iridium trifluoride (R-3c, rhombohedral), (01-12) facet, atoms: as cut by band alignment in G0W0 (on r²SCAN's bands) → ionisation energy by G0W0 9.24 eV, electron affinity by G0W0 5.73 eV
Cd4TeSeS2 (I-4) by G0W0 from r²SCAN (with r²SCAN's spin-orbit coupling added) → calculated least direct gap by G0W0 with spin-orbit coupling 1.78 eV, calculated excess of the least direct gap over the band gap by G0W0 with spin-orbit coupling 0.00 eV
ordered Hf0.5Ti0.5O2 (P-1, triclinic) by DD-r²SCANH with spin-orbit coupling → excess of the least direct gap over the band gap by DD-r2SCANH 0.12 eV
NaTe (Pbcn, orthorhombic) by r²SCAN+rVV10 → energy of formation -0.85 eV per atom [experiment: NaTe (phase not stated): formation enthalpy -173.3 kJ/mol]
GaHfCu2 (P63/mmc, hexagonal), (10-10) facet by r2SCAN meta-GGA → surface energy 1.96 J/m²
SrTlCl3 (Pnma, orthorhombic) by r2SCAN meta-GGA → density 4.10 g/cm³, energy above competing phases 28 meV/atom, cohesive energy 3.72 eV/atom
NbInO3 (R-3, rhombohedral) by r²SCAN+rVV10 → bulk modulus 39 GPa
RbGe3As3 (Pnma, orthorhombic) by r²SCAN+rVV10 → density 4.80 g/cm³, energy above competing phases -10 meV/atom, cohesive energy 3.43 eV/atom